Simulation summary

With optB88-vdW//rev-vdW-DF2, we obtain for the reaction Ru(C6H6)(chd)* → Ru(chd)* + C6H6* on Ru(0001) precovered with 10.1 H per nm² (1.59 nm² cell, chd: 1,3-cyclohexadiene) (remark: the same calculation in rev-vdW-DF2 missed its lab check on clean surfaces' barriers; the search may have missed a lower arrangement of the layer; the path may rise further; only an estimate, as no saddle converged) a barrier height from the adsorbed reactant to the transition state of 0.74 eV.
Calculations on CH3OH* → CH2OH* + H* on ethylbenzene-precovered Mo(110) (1.7 molecules/nm²) (1.75 nm² cell, PhEt: ethylbenzene) with optB88-vdW//rev-vdW-DF2 (remark: the same calculation in rev-vdW-DF2 missed its lab check on clean surfaces' barriers; the search may have missed a lower arrangement of the layer) yield a barrier height from the adsorbed reactant to the transition state of 0.70 eV and a reverse reaction barrier with respect to separately adsorbed products of 1.25 eV.